We ran PET-OMAD-S+D3(BJ) (machine-learned potential) on Li₂BaSrSb₂ (P3̄m1, No. 164) (cell parameters taken from Li₂BaCaSb₂) (remark: without LO-TO splitting) and found that its top zone-centre optical mode is 393 cm⁻¹.

We ran optB88-vdW on BaAg₂TiF₈ (P2/m, No. 10) (pressurized to 2 GPa) and found that its mean atomic volume is 15 Å³/atom.

When Al₅N₂As₃ (R3m, No. 160) is calculated with BEEF-vdW, the calculated band-gap energy is 0.0 eV.

We ran PBEsol+U on Ca₄ZnO₅ (I4, No. 79) and found that its hole effective mass (harmonic mean over directions) is 0.903 m_e.

We ran SOGGA on Y₃Zn₂ (Cmmm, No. 65) and found that its mean atomic volume is 24 Å³/atom.

We ran HISS+SOC on Au2SnS3 (Cc) and found that its calculated direct gap Eg,dir is 2.152 eV.

When In₄GaPSb₄ (R3m, No. 160) is calculated with DFT-PBEsol, the C33 is 90.82 GPa, the C44 is 20.76 GPa, the νH is 0.291, the Vickers hardness (empirical model) is 3.473 GPa, the polycrystalline longitudinal sound velocity is 3.759 km s⁻¹ and the polycrystalline shear wave velocity is 2.041 km s⁻¹.

We ran HSE06+D3 on ScAlO₂Cl₂ (Pmm2, No. 25) and found that its calculated band-gap energy is 5.6 eV.

When TaNiCo₄ (F4̄3m, No. 216) is calculated with optB88-vdW, the E_f is -0.1 eV/atom.

We ran DFT-PBEsol on SrZn₂GaSi (I4mm, No. 107) and found that its C33 is 131.6 GPa, its C44 is 60.34 GPa, its νH is 0.203, its polycrystalline longitudinal sound velocity is 4.931 km s⁻¹, its polycrystalline shear wave velocity is 3.012 km s⁻¹ and its Debye temperature ΘD from the average sound velocity is 371.6 K.

When PtRhB₂ (I4̄m2, No. 119) is calculated with DFT-PBEsol, the lowest zone-center optical phonon frequency (negative if imaginary) is 118.0 cm⁻¹.

We ran HISS on HfZr₃C (Pm3̄m, No. 221) and found that its calculated band-gap energy is 0.0 eV.

When LiNbO3-type ZnSnO₃ (R3c, No. 161) is calculated with DFT-r2SCAN (remark: without LO-TO splitting), the top zone-centre optical mode is 701 cm⁻¹.

When HfMoCo₄ (F4̄3m, No. 216) is calculated with r2SCAN+rVV10, the N(E) within ~0.2 eV of EF is 1.561 states/eV per atom.

Measurements on Zn2P2O7 (C2/c) find a formation enthalpy of -600 kcal/mol (single crystal, 298.15 K). When beta-Zn₂P₂O₇ is calculated with DFT-r2SCAN, the E_f is -2.2 eV/atom.

When Mg0.4Zn0.6O (alloy, wurtzite, P63mc) is measured, the optical gap is 4.35 eV (film, 298 K, direct-gap plot, excitonic edge, barrier layer, optical transmittance). When ordered Mg₀.₄Zn₀.₆O (I4̄m2, No. 119) (pressurized to 3 GPa) is calculated with MVS, the calculated direct gap Eg,dir is 2.180 eV.